Calculated properties

*CF3CO → *CCF3 + *O over Ir(100) / harmonic transition-state theory on RPBE//rev-vdW-DF2 / log10(k_f/s⁻¹) at 200 °C 6.8 / log10(k_f/s⁻¹) at 300 °C 7.9 / log10(k_f/s⁻¹) at 400 °C 8.7 / log10 of the reverse reaction rate per site in s⁻¹ at unit coverages and 300 °C 4.9
amorphous In-Ga-Zn oxide (In:Ga:Zn = 5:1:6), O atom (of a hydroxyl; neighbours Zn at 1.94 Å (which has 4 O), In at 2.14 Å (5 O); H at 0.976 Å; 0.98 Å from the defect) at interstitial H (charge -1; as a hydroxyl; nearest metals Zn at 2.3 Å, In at 2.5 Å, Ga at 2.8 Å, In at 3.0 Å and Zn at 3.2 Å) / HSE06 ΔSCF on r2SCAN geometries (remark: a learned potential made the glass; it may ionize in a larger cell; metals trap two of the electrons, and in HSE06 such forms are almost never as stable as charge +1; includes a lasting rearrangement of the glass; without the cell's charged background, about 0.2 eV higher per unit of positive charge) / O 1s core-level shift (CLS) from the mean O binding energy in the pristine film 1.31 eV
GaAs (F-43m) with F on 3.12% of the As sites (6.9×10²⁰ cm⁻³), host at its undoped r2SCAN lattice constants, regularly spaced neutral dopants with local mm2 symmetry, without spin-orbit effects / DFT-r2SCAN (remark: not checked against measurements; other states lie between the host-like edges) / calculated Δ(E_C − E_V) on doping for the host-like band edges 0.213 eV
MgO (Fm-3m), F on O's site next to Sc on Mg's site, charge 0, spin 1, about Cs symmetry, nucleus: O with 5 Mg at 2.05 to 2.11 Å and 1 Sc at 2.26 Å, 2.26 Å from the atom with the most spin / DFT-HSE06 (remark: the ground state is unsure) / ¹⁷O A-tensor eigenvalue of smallest magnitude -5.78 MHz / ¹⁷O principal hyperfine coupling constant (middle by magnitude) -6.79 MHz / ¹⁷O A-tensor eigenvalue of largest magnitude -9.15 MHz / core contribution to the ¹⁷O Fermi contact term 0.59 MHz
monoclinic zirconium oxide, Pt_Zr defect, overall spin moment 0 μB when the defect charge is 0, 1 μB when it is -1 / DD-r2SCAN + one-dimensional multiphonon theory with HSE06 coupling (remark: one charge is never the lowest (negative U); the host also self-traps holes; other routes probably dominate; depends on where the coupling is taken; such values missed their lab check badly, and real capture can be far faster) / σ_p(T = 300 K) for direct multiphonon capture of a hole at a defect of charge -1 1.8e-22 cm²
amorphous HfO2 capacitor with TaN(001) electrodes and 4.8 excess O atoms per nm², Ta atom (bonded to 1 O at 2.08 Å, 5 N at 2.23 to 2.39 Å and 1 Ta at 2.75 Å; 2.9 Å from the defect's centre; in the electrode's outer plane) at H on O's site (1.9 Å into the amorphous HfO2 from the electrode's outer plane) in a stack / LAK ΔSCF on r2SCAN geometries (remark: atoms' shifts narrowly missed their lab check; one small model of the interface; the stack has a lower, rebuilt form; includes a wider rearrangement of the stack; atoms move off their sites) / defect-induced shift in the Ta 4f binding energy of the same atom -0.26 eV
bare monoclinic HfO2(001) substrate, ordered monolayer of the carboxylic acid C7H5F9O2 (R-COOH → RCOO* + H*, R = 1H,1H,2H,2H-perfluorohexyl, H* on a surface anion), 3.79 molecules/nm², 1 per cell / optB88-vdW on rev-vdW-DF2 geometries (remark: not checked against measurements; the surface may rebuild to a lower form; includes a rearrangement of the surface) / per-molecule reaction energy ΔE_r (from the uncoated surface and gaseous reactant, ΔE_r < 0 favorable) -3.17 eV
amorphous SiO2 with 1.4 free OH per nm², etch step (*O)3Si(OH) + HF(g) + H2O(g) → (*O)2SiF(OH) + *OH + H2O(g) (HF breaking the Si-O back bond, with H2O as the proton's relay), at the Si that starts bonded to O at 1.62, O at 1.64, O at 1.64 and O at 1.66 Å, whose 1.66 Å bond breaks, 1.45 nm² cell / HSE06-D3(BJ)//r2SCAN+rVV10 (remark: r2SCAN+rVV10 missed its lab check on barriers; a lower path may exist; one patch of a glass that a learned potential made; one site of one small amorphous model; the saddle covers only part of the step; the surface is metastable, as it has a lower form) / E_a (from the adsorbed state) 0.66 eV / transition-state energy relative to the separated reactants -0.50 eV / reverse activation barrier with respect to the adsorbed final state 2.25 eV / overall energy barrier (largest increase from any state to a subsequent one, including desorption) 0.66 eV
Ru(0001), with a quarter layer of O in hcp hollows (2×2), band of the rock of CH3 bonded to N (mixed with the antisymmetric deformation of CH3 bonded to N; the highest in wavenumber of 3 such; 4 modes per cell) at the reacting site after the step Hf(NMe2)4 → Hf(NMe2)3* + NMe2*, in-plane cell area of 1.0 nm² / rev-vdW-DF2 (remark: not checked against measurements; the product may have lower forms) / surface-normal component of the infrared intensity per cell 4.4 km/mol
cubic trinickel aluminide (Pm-3m), L1₂, sheared along [-1-12] on (111), normal and other shear stresses relaxed / DFT-r2SCAN (remark: not checked against measurements; in PBEsol an instability sets in before the peak) / critical engineering shear strain at the stress peak 28 %
polar orthorhombic (Pca21) ZrO2 with Ge on 6.25% of the cation sites and Sn on 6.25% of the cation sites, stress-free, one quasi-random Zr28Ge2Sn2O64 cell, lowest unconstrained path found for polarization reversal in 32 formula units / DFT-PBEsol (remark: not checked against measurements; the path passes a structure below both polar states) / ferroelectric switching energy barrier 3.4 meV per formula unit
Se-for-anion substituted P42/nmc ZrO2, 3.12% of the anion sites, σ = 0, Zr32O62Se2 supercell / DFT-PBEsol (remark: the same calculation in r2SCAN+rVV10 missed its lab check; the tetragonal cell is distorted, and is tetragonal only on average) / total energy relative to the ferroelectric orthorhombic phase (Pca21) 21.8 meV per formula unit
hexafluorobutadiene adsorbed on bare β-Si3N4(0001), not dissociated, surface concentration 0.67E14 cm-2 / r2SCAN+rVV10 (remark: the surface is metastable, as it has a lower form; at best metastable, as a reacted form is lower in r2SCAN+rVV10) / sum of the net atomic Bader charges over the adsorbate -0.50 e / adsorbate-induced shift of the vacuum level -0.36 eV
Si2N2O (Cmc21), Mn on Si's site, net spin 3 μB at charge 0 and 4 μB at charge -1 / DFT-r2SCAN (remark: such values missed their lab check) / structural relaxation energy of the q = 0 state from the atomic positions of the q = -1 state 0.86 eV / dimensionless Huang–Rhys coupling constant S for the defect relaxing in charge state 0 from its charge -1 geometry 14 / effective phonon frequency ħΩ for charge state 0 in the 0/-1 configuration coordinate diagram 51 meV / structural relaxation energy of the q = -1 state from the atomic positions of the q = 0 state 0.92 eV / dimensionless Huang–Rhys coupling constant S for the defect relaxing in charge state -1 from its charge 0 geometry 16 / effective phonon frequency ħΩ for charge state -1 in the 0/-1 configuration coordinate diagram 50 meV
*Al(CH3)2F → *Al(CH3)2 + *F on NiAl(100) (Al-terminated) / harmonic transition-state theory on optB88-vdW//rev-vdW-DF2 (remark: the same calculation in rev-vdW-DF2 missed its lab check on barriers) / log10(k_f/s⁻¹) at 200 °C 8.9 / log10(k_f/s⁻¹) at 300 °C 9.7 / log10(k_f/s⁻¹) at 400 °C 10.3 / log10 of the reverse reaction rate per site in s⁻¹ at unit coverages and 300 °C 8.6 / reactive sticking coefficient at 300 °C (log10) 0.0
acid hydrolysis of the Ga–O bond in the Ga2O3 cluster model GaF2(H2O)-OGa(OH)2(H2O) by aqueous H3O⁺, with 3 extra water molecules treated explicitly, 1 mol L⁻¹ etchant, via hydrolysis / ωB97M-V/SMD//B3LYP-D4 (remark: this method missed its lab check; includes the metal's uptake of water; the metal may hold too few waters; forms with a further bridge, which can be much lower, were left out) / Gibbs free energy of the reactant complex relative to the separated reactants at 25 °C -35.5 kJ mol⁻¹ / Gibbs free energy of the product complex relative to the separated reactants at 25 °C -25.2 kJ mol⁻¹